Simulation summary

Formula, System, Method, Remark, E_sol vs. bulk Rh [eV], E_sol vs. isolated Rh atom [eV]
added Rh atom in a-ZrO₂, "for q = 0, averaged over cells with only the lowest-energy site of each counted", r2SCAN+rVV10 on r2SCAN geometries, not checked against measurements; a learned potential made the glass, 2.17, -3.61